DFT results

At the RPBE level, AlN (P6₃mc) (wurtzite phase, under pure shear stress on the (101̄1) plane in the [1̄21̄0] direction) (remark: the same calculation in r2SCAN missed its lab check) shows an ideal shear strength (ISS) taken as the first peak in true stress of 20.9 GPa.